[r2SCAN] LiV2O4 (Fd-3m): bulk modulus B = 151 GPa